compound  system  theory  remark  result
clean wz-ZnO(10-10) surface  ordered monolayer of the phosphonic acid C2H7O3P (R-PO(OH)2 → RPO3H* + H*, R = ethyl, H* on a surface anion)  optB88-vdW on rev-vdW-DF2 geometries  not checked against measurements; a small difference, which magnifies errors; at one density or more, protons moved, so the layer isn't quite the equation's product  reaction energy per added molecule (on going from 2.39 to 2.98 per nm², negative if favourable) -3.6 eV
bare GaN(10-10)  ordered monolayer of the phosphonic acid C12H11O3P (R-PO(OH)2 → RPO3H* + H*, R = biphenyl-4-yl, H* on a surface anion)  optB88-vdW on rev-vdW-DF2 geometries  not checked against measurements; a small difference, which magnifies errors; at one density or more, protons moved, so the layer isn't quite the equation's product  reaction energy per added molecule (on going from 2.43 to 3.04 per nm², negative if favourable) -6.8 eV; reaction energy per added molecule (on going from 3.04 to 4.06 per nm², negative if favourable) -3.1 eV
bare Ir(111) substrate  ordered monolayer of the alcohol C12H26O (R-OH → RO* + ½ H2, R = dodecyl)  BEEF-vdW on rev-vdW-DF2 geometries  not checked against measurements; a thicker slab probably binds a little more strongly; a small difference, which magnifies errors  reaction energy per added molecule (on going from 3.93 to 4.49 per nm², negative if favourable) -0.9 eV; reaction energy per added molecule (on going from 4.49 to 5.24 per nm², negative if favourable) -1.6 eV
pristine NiAl(110)  ordered monolayer of the carboxylic acid C8H8O2 (R-COOH → RCOO* + ½ H2, R = benzyl)  optB88-vdW on rev-vdW-DF2 geometries  not checked against measurements; a small difference, which magnifies errors  reaction energy per added molecule (on going from 3.46 to 4.33 per nm², negative if favourable) -2.0 eV
bare Cu(100)  ordered monolayer of the phosphonic acid C11H23O3P (R-PO(OH)2 → RPO3H* + ½ H2, R = undec-10-enyl)  r2SCAN+rVV10 on rev-vdW-DF2 geometries  not checked against measurements; a small difference, which magnifies errors  reaction energy per added molecule (on going from 3.94 to 4.51 per nm², negative if favourable) -3.6 eV
clean rutile TiO2(110)  ordered monolayer of the amine C4H11N (R-NH2 → RNH2*, R = butyl)  r2SCAN+rVV10 on rev-vdW-DF2 geometries  not checked against measurements; sensitive to the slab's thickness; a small difference, which magnifies errors; at one density or more, not every molecule is bonded to the surface  reaction energy per added molecule (on going from 3.49 to 5.23 per nm², negative if favourable) -0.6 eV